Calculated properties

compound; space group; system; functional; remark; ω_max(Γ) [cm⁻¹]
Al2AsSb; R3m; uniaxial [0001] strain of -4.5%, laterally clamped; GGA-PBEsol; without LO-TO splitting; 379
half-Heusler YNiBi; -; ε_biax = -3% in the (001) plane; revPBE; without LO-TO splitting; 191